## Ag at the Σ7 symmetric tilt grain boundary of bcc Mo with boundary plane (321) and tilt axis [-111], solute concentration at the boundary of 1 atom/0.93 nm²
PBEsol results
remark: only its sign in r2SCAN was checked against measurements
Rice-Wang change in work of separation per solute atom, solute at its most stable site on either fracture surface (negative if embrittling): -1.39 eV